First-principles data

r2SCAN predicts that a (110) slab of Pd$_{5}$Ge (C2/m) (terminated by Pd over Pd and Pd) has a displacement of surface palladium atoms away from the middle of the slab of -0.20 angstrom.